compound; system; method; remark; reacting Ru-O distance at the transition state [Å]; reacting Ru-C distance at the transition state [Å]
a-SiO2 (4.1 OH/nm²); "reaction [C4H10O3P]* + Ru(tmm)(CO)3 → [C4H10O3P]Ru(tmm)(CO)2* + CO (Ru(tmm)(CO)3 = tricarbonyl(trimethylenemethane)ruthenium) at a full inhibitor layer of butylphosphonic acid (bound by BuPO3H2 + OH* → PC4H10O3* + H2O; 3.4 per nm²), in-plane cell area 1.45 nm²"; r2SCAN+rVV10; "an unconfirmed saddle; one patch of a glass that a learned potential made; the slab has a lower form"; 2.78; 2.68